Simulation summary

crystal & symmetry & functional & E$_{f}$ [eV atom⁻¹] \\
\hline
Ga$_{2}$In$_{2}$NAs$_{3}$ & R3m & DFT-PBE & -0.1 \\